Simulation summary

Compound  System  Method  Remark  Activation energy for diffusion along [-101] (including any defect formation energy) [eV]  Activation energy for diffusion along [1-21] (including any defect formation energy) [eV]  Change in diffusion activation energy from bulk to boundary (direction of lowest activation energy) [eV]  Activation energy in the easiest direction minus the bulk value, plus the segregation energy [eV]
Mg diffusion along the coincidence interface of Cu(111) with two sheets of graphene  matched at 12:13 surface cells, rotated by 16.1°, graphene strained by -1.5% and -1.5%  rev-vdW-DF2  the same calculation in r2SCAN missed its lab check; an idealized interface  0.96  0.96  -0.72  -1.19
Mg transport along the coincidence interface of Cu(111) with TaN(0001) of WC type, N-terminated  4:3 surface unit cells, twist angle 30°, in-plane strain in TaN of -0.6% and -0.6%  RPBE  the same calculation in r2SCAN missed its lab check; an idealized interface  0.88  0.88  -0.66  -1.77